Computed values

According to optB88-vdW, monoclinic TiNi2Pt2 (space group C2/m) (remark: doubtful: it includes the strain energy of another functional's geometry) has an energy of mixing from TiNi4 and TiPt4 in the I4/m structure of -64.52 meV/atom.